Calculated properties

Ga<sub>2</sub>SeTe, atomically thin sheet
functional: HSE06 hybrid DFT
remark: doubtful
E<sub>vac</sub> − E<sub>CBM</sub>: 3.7 eV

PtBi2 (P31m), -3% biaxial strain in the (0001) plane, other dimensions held
functional: r2SCAN meta-GGA
electronic density of states near the Fermi level (within about 0.2 eV): 0.340 states/eV per atom